First-principles data

SevenNet-l3i5 (machine-learned potential) predicts that Mg2GaSi (space group Amm2) has an isotropic shear modulus μ (Hill approximation) of 17.75 GPa, a Hill Young's modulus EH of 48.28 GPa, a ν_VRH of 0.360, a longitudinal wave velocity of the polycrystalline aggregate of 5.118 km/s, a shear sound speed (polycrystalline) of 2.393 km/s and a θD^el of 297.4 K.